{"compound": "ordered CuGaSe0.5S1.5", "space_group": "#5", "method": "r²SCAN's bands fitted to HSE06's (with spin-orbit coupling)", "electronic band gap used (HSE06 hybrid functional, spin-orbit effects included) [eV]": 1.93}
{"compound": "Cl2NaO4Sb3", "space_group": "#38", "method": "r²SCAN's bands fitted to HSE06's (with spin-orbit coupling)", "electronic band gap used (HSE06 hybrid functional, spin-orbit effects included) [eV]": 2.79}
{"compound": "Cs3NaS2", "space_group": "Ibam", "method": "r²SCAN's bands fitted to HSE06's (with spin-orbit coupling)", "electronic band gap used (HSE06 hybrid functional, spin-orbit effects included) [eV]": 3.07}
{"compound": "AgAlHg2Se4", "space_group": "#121", "method": "r²SCAN's bands fitted to HSE06's (with spin-orbit coupling)", "electronic band gap used (HSE06 hybrid functional, spin-orbit effects included) [eV]": 0.93}
{"compound": "ordered CuGaSe1.5S0.5", "space_group": "#5", "method": "r²SCAN's bands fitted to HSE06's (with spin-orbit coupling)", "electronic band gap used (HSE06 hybrid functional, spin-orbit effects included) [eV]": 1.57}
{"compound": "LaGaSe2", "space_group": "Pm", "method": "r²SCAN's bands fitted to HSE06's (with spin-orbit coupling)", "electronic band gap used (HSE06 hybrid functional, spin-orbit effects included) [eV]": 0.96}
{"compound": "Ga2GeTe", "space_group": "I-42d", "system": "temperature: 600, bands: hse06, carriers: electrons, doping: 19", "method": "r²SCAN's bands fitted to HSE06's (with spin-orbit coupling)", "electronic band gap used (HSE06 hybrid functional, spin-orbit effects included) [eV]": 1.00}
{"compound": "Al2SeTe2", "space_group": "#9", "method": "r²SCAN's bands fitted to HSE06's (with spin-orbit coupling)", "electronic band gap used (HSE06 hybrid functional, spin-orbit effects included) [eV]": 2.64}
{"compound": "elpasolite BiCl6Cs2Na", "method": "r²SCAN's bands fitted to HSE06's (with spin-orbit coupling)", "electronic band gap used (HSE06 hybrid functional, spin-orbit effects included) [eV]": 3.72}
{"compound": "AgGa5Te8", "space_group": "#111", "system": "temperature: 600, bands: hse06, carriers: electrons, doping: 19", "method": "r²SCAN's bands fitted to HSE06's (with spin-orbit coupling)", "electronic band gap used (HSE06 hybrid functional, spin-orbit effects included) [eV]": 0.85}
{"compound": "OTeTh", "space_group": "#129", "system": "temperature: 600, bands: hse06, carriers: holes, doping: 19", "method": "r²SCAN's bands fitted to HSE06's (with spin-orbit coupling)", "electronic band gap used (HSE06 hybrid functional, spin-orbit effects included) [eV]": 0.49}
{"compound": "Hg2BeTe3", "space_group": "Cmc21", "method": "r²SCAN's bands fitted to HSE06's (with spin-orbit coupling)", "electronic band gap used (HSE06 hybrid functional, spin-orbit effects included) [eV]": 0.93}